We ran PET-OMat-S (machine-learned potential) on 3R-CuAlO2 and found that its orientation-averaged phonon thermal conductivity at 300 K is 48.02 W/(m·K), its κL (⊥ c, 300 K) is 41.77 W/(m·K), its lattice contribution to the c-axis thermal conductivity at 300 K is 60.52 W/(m·K) and its mean κ_lat of the monoisotopic crystal at T = 300 K is 48.63 W/(m·K). Measurements on it find a thermal conductivity of 3.5 W/(m K) (delafossite, 298 K, bulk material).
When InGa3PAs3 (space group Amm2, No. 38) is calculated with PET-MAD-S 1.6 (machine-learned potential), the orientation-averaged phonon thermal conductivity at 300 K is 17.85 W/(m·K) and the mean κ_lat of the monoisotopic crystal at T = 300 K is 18.02 W/(m·K).
We ran PET-OMat-S (machine-learned potential) on MgZnSe2 (space group R3m, No. 160) (at 6 GPa) and found that its orientation-averaged phonon thermal conductivity at 300 K is 8.694 W/(m·K), its κL (⊥ c, 300 K) is 9.169 W/(m·K), its lattice contribution to the c-axis thermal conductivity at 300 K is 7.743 W/(m·K) and its mean κ_lat of the monoisotopic crystal at T = 300 K is 9.010 W/(m·K).
When MgLa2SiO6 (space group R-3, No. 148) is calculated with DFT-PBEsol (remark: doubtful: two programs disagree under PBEsol), the orientation-averaged phonon thermal conductivity at 300 K is 4.036 W/(m·K), the κL (⊥ c, 300 K) is 3.700 W/(m·K), the lattice contribution to the c-axis thermal conductivity at 300 K is 4.707 W/(m·K) and the mean κ_lat of the monoisotopic crystal at T = 300 K is 4.063 W/(m·K).
When ScAl4N5 (space group I-4m2, No. 119) (-0.75% uniaxial strain along [100]) is calculated with PET-MAD-S 1.6+D3(BJ) (machine-learned potential), the orientation-averaged phonon thermal conductivity at 300 K is 109.7 W/(m·K), the κL (⊥ c, 300 K) is 140.5 W/(m·K) and the mean κ_lat of the monoisotopic crystal at T = 300 K is 109.8 W/(m·K).
When MgO (space group R-3m, No. 166) is calculated with PET-MAD-S 1.6 (machine-learned potential), the orientation-averaged phonon thermal conductivity at 300 K is 18.33 W/(m·K), the κL (⊥ c, 300 K) is 21.51 W/(m·K), the lattice contribution to the c-axis thermal conductivity at 300 K is 11.96 W/(m·K) and the mean κ_lat of the monoisotopic crystal at T = 300 K is 19.92 W/(m·K). In experiments on MgO (Fm-3m), the thermal conductivity is 38 W/(m K) (polycrystal, 311 K, spectroscopically pure) and the thermal conductivity is 40 W/(m K) (298 K).
We ran DFT-PBEsol on Mg2HgZnSe4 (space group P3m1, No. 156) (remark: doubtful) and found that its orientation-averaged phonon thermal conductivity at 300 K is 2.486 W/(m·K), its κL (⊥ c, 300 K) is 3.150 W/(m·K), its lattice contribution to the c-axis thermal conductivity at 300 K is 1.159 W/(m·K) and its mean κ_lat of the monoisotopic crystal at T = 300 K is 2.555 W/(m·K).
When InAlN2 (space group R-3m, No. 166) (at 6 GPa) is calculated with PET-OMat-S (machine-learned potential), the orientation-averaged phonon thermal conductivity at 300 K is 11.90 W/(m·K), the κL (⊥ c, 300 K) is 12.00 W/(m·K), the lattice contribution to the c-axis thermal conductivity at 300 K is 11.71 W/(m·K) and the mean κ_lat of the monoisotopic crystal at T = 300 K is 11.91 W/(m·K).